a-SiO$_2$ (4.1 F/nm²), etch step (*O)2SiF2 + CF4(g) → (*O)SiF3 + *OCF3 (CF4 breaking the Si-O back bond), central Si with r(Si–F) = 1.56, 1.58 Å and r(Si–O) = 1.60, 1.61 Å before reaction, scissile bond 1.61 Å, A$_{cell}$ = 1.45 nm²; transition-state theory on HSE06-D3(BJ)//r2SCAN+rVV10 (remark: r2SCAN+rVV10 missed its lab check on barriers; one patch of a glass that a learned potential made; one site of one small amorphous model; the surface is metastable, as it has a lower form); base-10 logarithm of the reaction rate in s⁻¹ per unoccupied site, starting from the gaseous reactant at 1 Torr and 25 °C -53.6; base-10 logarithm of the reaction rate in s⁻¹ per unoccupied site, starting from the gaseous reactant at 1 Torr and 250 °C -29.8; base-10 logarithm of the reaction rate in s⁻¹ per unoccupied site, starting from the gaseous reactant at 1 Torr and 600 °C -16.9; log10 of the rate constant in s⁻¹ for reaction from the adsorbed state at 25 °C -46.6; log10 of the rate constant in s⁻¹ for reaction from the adsorbed state at 250 °C -21.6
clean TiN(100), N atom (in N2; bonded to N, and to Ti of the surface) of reacted N2O (split into N2 (on Ti) and O (on Ti)), areal coverage of 0.86 per square nanometer; RPBE ΔSCF on r2SCAN+rVV10 geometries (remark: not checked against measurements; other products may be lower); core-level N 1s binding-energy shift (relative to N bonded to N and O in gaseous N2O, after adding the adsorbate-free surface's work function) -9.42 eV